{"formula": "trigonal BaPb2Te3", "sg": "P-3m1, No. 164", "xc": "DFT-r2SCAN", "volume [Å³/atom]": 38}
{"formula": "cubic Mn2RuSn", "sg": "F-43m, No. 216", "case": "↑↑↓↓", "xc": "DFT-PBEsol", "computed band gap [eV]": 0.0}
{"formula": "AgCu", "sg": "R-3m", "case": "+1.5% uniaxial strain along [0001]", "xc": "vdW-DF-cx", "density of states within about 0.2 eV of the Fermi level [states/eV per atom]": 0.284, "mean Fermi velocity [10⁵ m/s]": 12.29, "energy relative to the unstrained cell [meV/atom]": 1.771, "uniaxial stress, positive in tension [GPa]": 2.666}
{"formula": "NaIn2Cl3", "sg": "Immm", "xc": "DFT-r2SCAN", "mean electron effective mass [m_e]": 0.43}